Computed values

| crystal | method | remark | result |
|---|---|---|---|
| the gas-phase reaction Zr(NMe2)3(NEtMe) → ZrH(NMe2)3 + MeN=CHMe | PBE0-D3(BJ) | not checked against measurements | ΔH(298 K) of reaction 179.7 kJ mol⁻¹; reaction entropy at 298 K and 1 bar 168 J/(mol K) |
| gas-phase dissociation Co(CO)(NO)(SMe2)⁺ → Co(NO)(SMe2) + CO⁺ | ωB97M-V//ωB97X-D3(BJ) | not checked against measurements; spin-contaminated | D(0 K) 9.02 eV |